{"formula": "Ru(0001) (clean) vs. a-HfO₂ (6.7 OH nm⁻²)", "case": "initial uptake of tetrakis(dimethylamido)hafnium after the inhibitor 3-hexyne (100 Pa; a layer with a one-molecule gap in each cell wherever it stays), precursor at 10 Pa", "xc": "transition-state theory on rev-vdW-DF2//r²SCAN+rVV10 (no better than guessing on published processes)", "remark": "this method missed its lab check on sticking probabilities; first steps on ideal surfaces, not a film's selectivity; one patch of a glass that a learned potential made; this approach missed its lab check on selectivity; uptake on Ru(0001) is rough", "orders of magnitude by which uptake on Ru(0001) is faster than on HfO₂ at 150 °C": -14.9, "orders of magnitude by which uptake on Ru(0001) is faster than on HfO₂ at 250 °C": -14.1, "orders of magnitude by which uptake on Ru(0001) is faster than on HfO₂ at 350 °C": -13.3}